DFT results

Formula & Symmetry & Case & Method & Remark & Result \\
\hline
Fe2IrAl3 & P4/mmm & (110) surface, 4.1 Å film & r2SCAN & doubtful & DOS near E$_{F}$ (about ±0.2 eV) 0.446 states/eV per atom \\
TiTaO4 & P2/c & (001) surface, 10.0 Å film & PBEsol & - & DOS near E$_{F}$ (about ±0.2 eV) 0.398 states/eV per atom; spin polarization around the Fermi energy 0.79 %; largest atomic spin magnetic moment 0.403 μB \\
In$_{2}$NiCa & - & (001)-oriented slab, about 8 Å thick, with Al for the outermost In & AM05 & doubtful & DOS near E$_{F}$ (about ±0.2 eV) 0.566 states/eV per atom \\
Ir$_{3}$Si$_{2}$(11$\bar{2}$0) slab & P$\bar{3}$m1 & 7.9 Å film & r²SCAN+SOC & - & DOS near E$_{F}$ (about ±0.2 eV) 0.531 states/eV per atom \\